First-principles data

formula	case	theory	remark	result
3-layer stack of BN in Ab Ba Ab stacking	stacking notation starts at the bottom, capitals mark anions	r²SCAN+rVV10	not checked against measurements	avg. ESP at layer 2 atoms minus avg. ESP at layer 1 atoms (bottom-up numbering) 23.8 mV; electron transfer into layer 2 from the underlying layer 1 -0.16 ×10¹² cm⁻²; avg. ESP at layer 3 atoms minus avg. ESP at layer 2 atoms (bottom-up numbering) -23.8 mV; electron transfer into layer 3 from the underlying layer 2 0.16 ×10¹² cm⁻²
4L WS2 (AbA-CaC-BcB-CbC)	stacking notation starts at the bottom, capitals mark anions	HSE06 on r²SCAN+rVV10 geometries	not checked against measurements	avg. ESP at layer 2 atoms minus avg. ESP at layer 1 atoms (bottom-up numbering) 54.4 mV; avg. ESP at layer 3 atoms minus avg. ESP at layer 2 atoms (bottom-up numbering) 48.9 mV; avg. ESP at layer 4 atoms minus avg. ESP at layer 3 atoms (bottom-up numbering) -6.1 mV
5-layer stack of WSe2 in AbA BcB CbC BcB CbC stacking	stacking notation starts at the bottom, capitals mark anions	HSE06 on r²SCAN+rVV10 geometries	not checked against measurements	avg. ESP at layer 2 atoms minus avg. ESP at layer 1 atoms (bottom-up numbering) -36.3 mV; avg. ESP at layer 3 atoms minus avg. ESP at layer 2 atoms (bottom-up numbering) -0.4 mV; avg. ESP at layer 4 atoms minus avg. ESP at layer 3 atoms (bottom-up numbering) -0.2 mV; avg. ESP at layer 5 atoms minus avg. ESP at layer 4 atoms (bottom-up numbering) -7.5 mV
4-layer-thick MoS2 film with an AbA/CaC/AbA/BaB layer sequence	stacking notation starts at the bottom, capitals mark anions	HSE06 on r²SCAN+rVV10 geometries	not checked against measurements	avg. ESP at layer 2 atoms minus avg. ESP at layer 1 atoms (bottom-up numbering) 56.4 mV; avg. ESP at layer 3 atoms minus avg. ESP at layer 2 atoms (bottom-up numbering) -51.1 mV; avg. ESP at layer 4 atoms minus avg. ESP at layer 3 atoms (bottom-up numbering) -7.5 mV
3-layer MoSe2 with AbA CaC AcA stacking	stacking notation starts at the bottom, capitals mark anions	r²SCAN+rVV10	not checked against measurements	avg. ESP at layer 2 atoms minus avg. ESP at layer 1 atoms (bottom-up numbering) 54.6 mV; electron transfer into layer 2 from the underlying layer 1 -1.59 ×10¹² cm⁻²; avg. ESP at layer 3 atoms minus avg. ESP at layer 2 atoms (bottom-up numbering) -6.7 mV; electron transfer into layer 3 from the underlying layer 2 0.10 ×10¹² cm⁻²
4-layer stack of H-MoTe2 in AbA CaC AcA CbC stacking	stacking notation starts at the bottom, capitals mark anions	optB86b-vdW	not checked against measurements	avg. ESP at layer 2 atoms minus avg. ESP at layer 1 atoms (bottom-up numbering) 61.9 mV; avg. ESP at layer 3 atoms minus avg. ESP at layer 2 atoms (bottom-up numbering) 0.0 mV; avg. ESP at layer 4 atoms minus avg. ESP at layer 3 atoms (bottom-up numbering) -61.9 mV
3-layer InSe with AbbA BccB CaaC stacking	stacking notation starts at the bottom, capitals mark anions	HSE06 on r²SCAN+rVV10 geometries	not checked against measurements	avg. ESP at layer 2 atoms minus avg. ESP at layer 1 atoms (bottom-up numbering) 12.8 mV; avg. ESP at layer 3 atoms minus avg. ESP at layer 2 atoms (bottom-up numbering) -11.8 mV